Simulation summary

MACE-MPA-0 (machine-learned potential) predicts that RuNi8 (#139) has an elastic constant C44 of 133.8 GPa, a Poisson's ratio (Hill average) of 0.303, a longitudinal speed of sound in a polycrystal of 6.099 km/s, a transverse speed of sound in a polycrystal of 3.245 km/s and an elastic Debye temperature of 480.7 K.
DFT (LDA) gives Hg4Se3S (#9) a median energy of the optical transitions of 3.572 eV.
DFT (r2SCAN) predicts that SrPdSi2 (Cmcm) has a volume of 20 Å³/atom.
hybrid DFT (HSE06) predicts that Hg3ZnS2Se2 (#35) has a theoretical smallest direct gap of 0.661 eV.
MEAM (force field) predicts that CoNi3 (#139) has a lowest optical phonon at the zone centre (negative if imaginary) of 151.3 cm⁻¹.
rVV10 gives HfVSe3Te (#156) a volume of 25 Å³/atom.
PET-MAD-S 1.6 (machine-learned potential) predicts that Au5Ge (C2/m) (remark: doubtful) has a lowest optical phonon at the zone centre (negative if imaginary) of 18.81 cm⁻¹.
DFT-PBEsol gives Ba2CdS3 (#164) an elastic constant C33 of 76.76 GPa, an elastic constant C44 of 27.20 GPa, a Poisson's ratio (Hill average) of 0.363, a longitudinal speed of sound in a polycrystal of 3.937 km/s, a transverse speed of sound in a polycrystal of 1.827 km/s and an elastic Debye temperature of 204.1 K.